DFT results

We ran DFT (LDA) on KH2PO3Te in Cm (remark: doubtful: it includes the strain energy of another functional's geometry) and found that its energy of formation is -1.58 eV/atom. We ran DFT (PBE) on AlBN2 in P3m1 and found that its energy of formation is -0.91 eV/atom. When Ba3RuMn2O9 in Cm is calculated with PBE+U, the energy of formation is -2.43 eV/atom. When Ba3HfZr2O9 in P4/mmm is calculated with DFT (LDA) (remark: doubtful: it includes the strain energy of another functional's geometry), the energy of formation is -3.82 eV/atom.